DFT results

## Na2BiSbO4 in C2, (100) surface, 8.8 Å film
PBE results
mean distance to the nearest neighbour: 2.125 Å
distance between the film's outermost nuclei: 8.033 Å
shortest distance between two atoms: 1.986 Å